compound, space group, system, theory, largest eigenvalue of the κl tensor at 300 K (HSE06 + BTE) [W/m·K], direction-averaged LTC in the isotopically pure limit at 300 K (phonon BTE at the HSE06 level) [W/m·K], 4ph share of the total scattering rate of heat-carrying phonons at 300 K (HSE06 phonon BTE) [%], thermal-conductivity-weighted median phonon mean free path at 300 K from HSE06 BTE calculations [nm], lattice thermal conductivity along the a axis at 300 K from the Boltzmann transport equation with HSE06 [W/m·K], κ_lat along the b axis at 300 K from the phonon Boltzmann equation in HSE06 [W/m·K]
Be2MgO3, "Imm2, no. 44", temperature: 300, HSE06 hybrid DFT, 62.03, 49.30, 2.8, 50.0, 41.14, 62.03